First-principles data

hybrid DFT (HSE06) gives Au3CoNi2O6 [C2/m] (remark: not the ground state; doubtful: the cell and its end members may not have kept one structure) an energy of mixing from AuCoO2 and AuNiO2 in the R-3m structure of -13.50 meV/atom.